First-principles data

1. SrMgIn3 (I-4m2), r2SCAN structure: HSE06 + Boltzmann transport with a constant relaxation time (remark: the same calculation in r2SCAN missed its lab check on Hall coefficients for a constant mean free path; so anisotropic that a polycrystal's value can lie far from the mean) ordinary weak-field Hall coefficient at 295 K (negative if electron-like) (field along a) -0.174 ×10⁻¹⁰ m³/C, ordinary weak-field Hall coefficient at 295 K (negative if electron-like) (field along c) -0.460 ×10⁻¹⁰ m³/C, ordinary weak-field Hall coefficient at 295 K (negative if electron-like) (averaged over directions) -0.269 ×10⁻¹⁰ m³/C